Calculated properties

monoclinic Cu$_{2}$PbNaBr$_{6}$ (C2/c) was studied in r2SCAN+U+rVV10, where its Cu–Br nearest-neighbor distance equals 2.38 Å, its Na–Br nearest-neighbor distance equals 2.90 Å and its Pb–Br nearest-neighbor distance equals 2.94 Å. MoPd7 (I4/mmm) was studied in r2SCAN, where its plasma energy equals 3.83 eV, its rms band velocity at the Fermi level equals 3.25 ×10⁵ m/s, its resistivity–mean free path product (ρλ) equals 12.2 ×10⁻¹⁶ Ω m², its lowest plasma frequency ω$_{p}$ equals 3.49 eV, its largest principal plasma frequency equals 3.98 eV and its resistivity–mean free path product along the best axis equals 11.4 ×10⁻¹⁶ Ω m².